Computed values

According to vdW-DF-cx, PtS2 in P-3m1 has a density of 8.17 g/cm³ and an energy above competing phases of -105 meV/atom. In the lab, PtS2 (P-3m1) shows a density of 7.66 g/cm³ (hexagonal, powder).